First-principles data

Compound	Space group	System	Theory	Remark	Result
cerium(IV) silicate (CeSiO4)	I4_1/amd	(110) face, slab thickness = 9.9 Å	HSEsol	-	ionization potential 8.52 eV
HgZn5S4Se2	P1	Cd_Zn (site 1 of 5), substituted fraction x = 1/10	r²SCAN	doubtful: it includes the strain energy of another functional's geometry	substitution energy 0.41 eV
Ga2Al3N4P	I-4m2	-	PBEsol	-	density of states within about 0.4 eV of the Fermi level 0.038 states/eV per atom; shear modulus (Hill average) 85.87 GPa; Young's modulus (Hill average) 219.2 GPa; elastic constant C11 310.1 GPa; elastic constant C12 66.30 GPa; elastic constant C13 133.1 GPa
V3Ag2	I4/mmm	-	BEEF-vdW	doubtful: it includes the strain energy of another functional's geometry	formation energy 0.18 eV/atom
Ti2PtSi2	P4/mbm	-	BLYP	-	density of states within about 0.4 eV of the Fermi level 0.640 states/eV per atom
NbBr2I2	Immm	-	PBEsol+DMFT	-	largest lasting moment of a d shell in the paramagnet 0.064 μB; largest instantaneous moment of a d shell 1.607 μB
MgSn4Se5	C2/m	-	PBEsol	-	formation energy -0.58 eV/atom
Pt8Al	I4/mmm	-	MEAM (force field)	without LO-TO splitting	highest zone-center phonon 310 cm-1
ZrRh3Ge2	P6_3/mmc	-	MACE-MPA-0 (machine-learned potential)	-	shear modulus (Hill average) 65.15 GPa; Young's modulus (Hill average) 176.6 GPa; elastic constant C11 303.0 GPa; elastic constant C12 186.2 GPa; elastic constant C13 146.9 GPa; elastic constant C33 277.4 GPa
Hf2Sn2Ge4SO15	Cm	small pair separation	PBEsol	doubtful: the cells may differ in a second way, such as a distortion that only some of them made, so their differences needn't come from the stated change	interaction energy of the pair (negative for attraction) -0.774 eV
Mg3Cd5Se8	Pm	As_Se (site 6 of 6), substituted fraction x = 1/16	AM05	-	net spin moment of the cell 1 μB; largest spin moment on one atom 0.536 μB
(100)-oriented TiCoSn surface	Pnma	slab thickness = 12.4 Å	HSE06	-	work function 4.17 eV
Cd2Zn5S6Te	R3m	-	HSE06	-	calculated widest gap near the Fermi level 1.024 eV; calculated gap between filled and empty levels 1.024 eV
(001)-oriented TiNb2Ge6 surface	C222	slab thickness = 13.5 Å	HISS	-	work function 4.27 eV
BaO3	Aea2	(010) surface, 7.1 Å film	optB88-vdW	-	electron affinity 2.38 eV
CuZrP2	P4/nmm	Au_Cu, substituted fraction x = 1/8	r²SCAN	-	substitution energy 1.01 eV
Mn2SnF6	P-31m	neutral Va_Mn, 27-atom simulation cell	PBEsol+DMFT	-	largest lasting moment of a d shell in the paramagnet 4.913 μB; largest instantaneous moment of a d shell 4.921 μB
CsH2I	Pmmn	-	PBEsol+D3(BJ)	-	formation energy -0.94 eV/atom
NaAcPb2Se3S	Imm2	-	HSE06	-	energy of mixing from NaAcPb2S4 and NaAcPb2Se4 in the I-4m2 structure 0.379 meV/atom
ScZnVO4	Imma	neutral Sc_Zn, 28 atoms per supercell, pure elements as reference	PBEsol	-	formation energy -3.68 eV
MgPt4PdSb	P4/mmm	neutral Pd_Sb, 28-atom simulation cell	r²SCAN	-	density of states within about 0.4 eV of the Fermi level 0.641 states/eV per atom
Cu4MoW3O14	P1	-	HSE06	doubtful: it includes the strain energy of another functional's geometry	energy of mixing from Cu2Mo2O7 and Cu2W2O7 in the P-1 structure 0.158 meV/atom
MnFe3B4	Pmm2	neutral O_i, 32-atom simulation cell	r²SCAN	-	largest shift of a host atom 0.212 Å
Sn4SeTe3	P2/c	N_Se, substituted fraction x = 1/4	HSE06	-	calculated gap between filled and empty levels 0.000 eV